DFT results

Formula & Space group & Case & Method & Result & experimental value \\
\hline
Cs1 O4 Rb2 Re1 & No. 121 & - & HSE06 & cell volume per atom 22.3 Å³ per atom & - \\
ScRe5 & C2/m & - & r2SCAN & N(E) within ~0.2 eV of E$_{F}$ 0.741 states/eV per atom; Hill shear modulus 128.3 GPa; modulus of elasticity (Hill average) 335.7 GPa; ν$_{VRH}$ 0.308; isotropic aggregate V$_{P}$ 5.122 km/s; S-wave velocity of the polycrystalline material 2.696 km/s & - \\
Al2 Fe4 Pt1 & No. 166 & at 2 GPa & PBEsol & N(E) within ~0.2 eV of E$_{F}$ 0.464 states/eV per atom; electron spin polarization in an energy window around E$_{F}$ 11.44 %; largest on-site spin moment 2.223 μB & - \\
Ge4Se3Te & R3m & - & PET-MAD-S 1.6 (machine-learned potential) & heat of formation 0.04 eV per atom & - \\
W2Mo5 & I4/mmm & - & EAM (force field) & elastic modulus C$_{44}$ 123.8 GPa; ν$_{VRH}$ 0.305; isotropic aggregate V$_{P}$ 6.064 km/s; S-wave velocity of the polycrystalline material 3.212 km/s; elastic Debye temperature θ$_{D}$ 426.2 K & - \\
CaAg2AlSe4 & I222 & - & PBEsol & cell volume per atom 23.0 Å³ per atom & - \\
Cd1 Cu2 Se2 Si1 Te2 & No. 5 & - & PBEsol & heat of formation -0.24 eV per atom & - \\
lead zirconate (PbZrO$_{3}$) & No. 11 & - & r2SCAN & density 8.218 g/cm3; average nearest-neighbor distance 2.127 Å; lattice parameter a 5.632 Å; unit cell dimension b 3.486 Å; unit-cell edge length c 7.174 Å; conventional unit-cell parameter β 96.30 ° & PbZrO3 (Pbam): density 8.3 g/cm³ \\
Ba1 Pb2 Te3 & No. 164 & - & PET-MAD-S 1.6 (machine-learned potential) & lowest zone-center optical phonon frequency (negative if imaginary) 20.76 cm^-1 & - \\
Bi2 Fe1 O6 Ti1 & No. 148 & - & PBEsol & cell volume per atom 12.1 Å³ per atom & - \\
Sr2CdGeN & P21/m & - & vdW-DF2 & calculated E$_{gap}$ 0.00 eV & - \\
Al1 Co2 Ir2 Ti2 Zn1 & No. 115 & - & PBEsol & N(E) within ~0.2 eV of E$_{F}$ 0.410 states/eV per atom; electron spin polarization in an energy window around E$_{F}$ 73.34 %; Hill shear modulus 65.59 GPa; modulus of elasticity (Hill average) 179.0 GPa; elastic modulus C$_{11}$ 351.8 GPa; elastic modulus C$_{12}$ 104.0 GPa & - \\